## MeCpH* → MeCp* + H* on Ir(100), MeCpH: 1-methylcyclopentadiene
harmonic transition-state theory on RPBE//rev-vdW-DF2 results
log10(k<sub>1</sub>/s⁻¹), forward step, T = 200 °C: 10.7
log10(k<sub>1</sub>/s⁻¹), forward step, T = 300 °C: 11.3
log10(k<sub>1</sub>/s⁻¹), forward step, T = 400 °C: 11.6
log10(k<sub>rev</sub>/s⁻¹) at 300 °C, per site at unit coverages: 3.9
log10 of the reaction probability per incident gas molecule at 300 °C: 0.0

## elementary step CH* -> C* + H* on the Rh(100) surface
harmonic transition-state theory on RPBE//rev-vdW-DF2 results
log10(k<sub>1</sub>/s⁻¹), forward step, T = 200 °C: 6.7
log10(k<sub>1</sub>/s⁻¹), forward step, T = 300 °C: 7.9
log10(k<sub>1</sub>/s⁻¹), forward step, T = 400 °C: 8.7
log10(k<sub>rev</sub>/s⁻¹) at 300 °C, per site at unit coverages: 5.9